Computed values

[r2SCAN meta-GGA] Rb2SrCl4 (Pbam), (110) surface: surface energy = 0.22 J/m²
[r2SCAN meta-GGA] trigonal BiRu2O6 (No. 162), (0001) face (remark: may be polar): surface energy = 0.89 J/m²
[r2SCAN meta-GGA] double perovskite Sr2CuTeO6, (112) face: surface energy = 1.11 J/m²
[r2SCAN meta-GGA] monoclinic BiInS2 (No. 11), (11-1) face: surface energy = 0.19 J/m²
[r2SCAN meta-GGA] face-centered cubic Rh, (110) face: surface energy = 2.66 J/m²
[r2SCAN meta-GGA] monoclinic Ni2Ta8O15 (No. 15), (101) face (remark: perhaps lowered by a distortion): surface energy = 1.00 J/m²
[r2SCAN meta-GGA] monoclinic BaPd3P2 (No. 12), (20-1) face: surface energy = 0.66 J/m²
[r2SCAN meta-GGA] orthorhombic Zr2S (No. 58), (010) face: surface energy = 1.49 J/m²
[r2SCAN meta-GGA] orthorhombic ZnAl2GeN4 (No. 31), (110) face: surface energy = 2.03 J/m²
[r2SCAN meta-GGA] Al8SbAs7 (F-43m), (331) surface (remark: may be polar): surface energy = 1.03 J/m²
[r2SCAN meta-GGA] hexagonal LaNi4Ga (No. 187), (10-11) face, nonmagnetic calculation: surface energy = 1.66 J/m²
[r2SCAN meta-GGA] hexagonal HfMoP (No. 189), (20-21) face: surface energy = 2.44 J/m²
[r2SCAN meta-GGA] Sm3Au3Bi4 (I-43d), (110) surface (remark: may be polar): surface energy = 0.86 J/m²
[r²SCAN+rVV10] alpha-NaSbS2, (001) face: surface energy = 0.34 J/m²
[r²SCAN+rVV10] orthorhombic K2CuAs (No. 63), (110) face: surface energy = 0.48 J/m²
[r2SCAN meta-GGA] rhombohedral Sc3AlO6 (No. 148), (11-20) face: surface energy = 1.65 J/m²
[r2SCAN meta-GGA] chalcopyrite CdSnP2, (110) face: surface energy = 0.70 J/m²
[r²SCAN+rVV10] tetragonal AgFe2AlTe4 (No. 121), (101) face: surface energy = 0.50 J/m²
[r2SCAN meta-GGA] Y2Si2O7 (P21/m), (101) surface: surface energy = 1.10 J/m²
[r²SCAN+rVV10] monoclinic Hg2CdS3 (No. 9), (110) face: surface energy = 0.51 J/m²
[r2SCAN meta-GGA] cubic CaIn (No. 221), (211) face: surface energy = 0.74 J/m²
[r2SCAN meta-GGA] hexagonal ZrFe5Si3 (No. 176), (11-20) face: surface energy = 2.25 J/m²
[r2SCAN meta-GGA] SC16 GaAs, (100) face: surface energy = 0.55 J/m² [measured: GaAs (zinc-blende, F-43m): surface energy = 0.86 J/m² ((110) face)]
[r2SCAN meta-GGA] orthorhombic CrGa4 (No. 58), (201) face: surface energy = 0.81 J/m²